Simulation summary

formula	case	theory	remark	result
freestanding Hf₀.₅Zr₀.₅O₂ membrane with (111) faces and 3 cation layers, derived from the monoclinic P21/c polymorph	Hf planes alternating with Zr planes, H₂O coverage: 4 per 49 Å² cell on each face	r2SCAN+rVV10	not checked against measurements; sensitive to the arrangement of H	interlayer relaxation between cation layers 1 and 2 relative to the bulk (numbered from the surface with the higher vacuum level) 0.2 %; interlayer relaxation between cation layers 2 and 3 relative to the bulk (numbered from the surface with the higher vacuum level) 0.4 %
a free-standing (110) film of 4 cation layers cut from anatase (I41/amd) TiO2	bare	r2SCAN+rVV10	this method missed its lab check	surface relaxation of the metal-layer spacing d_1,2 compared with the bulk crystal (first layer outermost, mean of both surfaces) -51.0 %; surface relaxation of the metal-layer spacing d_2,3 compared with the bulk crystal (first layer outermost, mean of both surfaces) 45.4 %
freestanding ZrO₂ membrane with (011) faces and 4 cation layers, derived from the monoclinic P21/c polymorph	clean surface	r2SCAN+rVV10	this method missed its lab check	surface relaxation of the metal-layer spacing d_1,2 compared with the bulk crystal (first layer outermost, mean of both surfaces) -21.4 %; surface relaxation of the metal-layer spacing d_2,3 compared with the bulk crystal (first layer outermost, mean of both surfaces) 12.2 %
a free-standing (110) film of 2 cation layers cut from non-polar orthorhombic (Pbcn) HfO2	indexed on a 4.9 × 5.7 × 5.2 Å cell, bare	r2SCAN+rVV10	this method missed its lab check	surface relaxation of the metal-layer spacing d_1,2 compared with the bulk crystal (first layer outermost, mean of both surfaces) -1.1 %
a free-standing (100) film of 4 cation layers cut from body-centred tetragonal (P42/mnm) AlN	indexed on a 5.3 × 5.3 × 3.1 Å cell, bare	r2SCAN+rVV10	this method missed its lab check	surface relaxation of the metal-layer spacing d_1,2 compared with the bulk crystal (first layer outermost, mean of both surfaces) -5.7 %; surface relaxation of the metal-layer spacing d_2,3 compared with the bulk crystal (first layer outermost, mean of both surfaces) -2.3 %